Q: What does r²SCAN+rVV10 give for the band of the O-H stretch of weakly hydrogen-bonded OH bonded to Si (2 modes per cell) on trimethylsilylated amorphous SiO₂ (2.1 OSiMe3 nm⁻², 2.1 OH nm⁻²) (cell area 1.5 nm²) (remark: such values missed their lab check in r2SCAN+rVV10; one small patch, and a learned potential made the glass)?
A: The harmonic wavenumber of the band's lowest mode is 3719 cm-1, the harmonic wavenumber of the band's highest mode is 3734 cm-1, the harmonic wavenumber (as seen by a field normal to the surface) is 3720 cm-1 and the harmonic wavenumber (as seen by a field parallel to the surface) is 3729 cm-1.